Calculated properties

| Crystal | Case | Theory | Remark | Result |
|---|---|---|---|---|
| oxygen vacancy (V_O) close to the interface between amorphous SiO₂ and amorphous InGaZnO₄ | 3.3 Å into the amorphous InGaZnO4 from interface 1 | r2SCAN | one site in one model; one charge is only metastable; includes a wider rearrangement of the stack; a lower structure may be missing; the same calculation in HSE06 missed its lab check | transition level above valence band of amorphous InGaZnO4 (+2/+1) 2.77 eV |
| oxygen interstitial near the heterointerface of an amorphous Al₂O₃ film on amorphous InGaZnO₄ | 2.3 Å into the amorphous Al2O3 from interface 1, bonded to 1 Al + 1 In + 1 O at charge +1, bonded to 2 Al + 1 In at charge -2 | HSE06 | one site in one model; a metastable level; includes a wider rearrangement of the stack; the defect moves or rebonds away from this site; not converged with the cell's size; this method missed its lab check | transition level above valence band of amorphous InGaZnO4 (-1/-2) 1.41 eV; transition level below conduction band of amorphous InGaZnO4 (-1/-2) 1.21 eV; transition level above valence band of amorphous Al2O3 (-1/-2) 1.10 eV; transition level below conduction band of amorphous Al2O3 (-1/-2) 4.34 eV |
| an O vacancy with added 2 H near the interface of amorphous HfO2 on amorphous InGaZnO4 | 0.0 Å into the amorphous HfO2 from interface 1 | r2SCAN | one site in one model; one charge is only metastable; the glass itself may hold the carrier; the passivant doesn't stay bonded at the defect; includes a wider rearrangement of the stack; its depth differs with its charge; the same calculation in HSE06 missed its lab check | transition level above valence band of amorphous InGaZnO4 (+4/+2) 2.44 eV |